DFT results

GGA-PBEsol gives the band of the antisymmetric Si-O stretch of O bonded to two Si (mixed with the rock of CH3 bonded to N; one mode per cell) at the reacting site after the step O-SiMe3* + SiH(NMe2)3 → O-SiH(NMe2)2* + SiMe3(NMe2) (earlier: SiMe3(NMe2) binds at O-H and loses NMe2 as HNMe2) on alpha-cristobalite SiO2 (101) surface carrying 4.9 × 10¹⁴ single silanols/cm² (slab model with a cell area of 1.6 nm²) (remark: not checked against measurements; the product may have lower forms; rough, from few k-points) an IR band intensity per simulation cell (sum over both field directions parallel to the surface) of 140 km/mol.